DFT results

DLPNO-CCSD(T)/CBS//B3LYP-D4 plus ωB97M-V/SMD solvation gives HF-assisted hydrolysis of the Si–O bond in the SiO2 cluster model Si(OH)F2-OSiH3 in aqueous solution (3 further explicit waters, etchant at 1 mol/L, associative path) (remark: this method missed its lab check; the change with temperature is unreliable) a log10 of the per-bond transition state theory rate in s⁻¹ at 80 °C in 1 M etchant of 1.4.

optB88-vdW//rev-vdW-DF2 gives CH2C(C)N adsorbed on Si-terminated hexagonal MoSi2(10-11) (remark: the same calculation in rev-vdW-DF2 missed its lab check) an E_form (ref. CH4(g), NH3(g), H2(g)) of 3.48 eV.